r2SCAN+rVV10 predicts that a surface Ni atom (bonded to 5 Si, and to C of the adsorbate; 0.2 Å above the adsorbate-free surface's top heavy atom) beside reacted Mo(CO)6 (split into C5MoO5 (on Ni and Si) and CO (on Ni)) on bare NiSi(010), in the setting Pnma, whose b is the shortest axis (coverage 0.89 per nm²) (remark: the thin slab distorts; the surface is metastable, as it has a lower form; other products may be lower) has a minimum Ni–Si bond length of 2.35 Å, a length of the longest nickel–silicon bond of 2.61 Å and a Ni–C bond length to the adsorbate of 1.78 Å.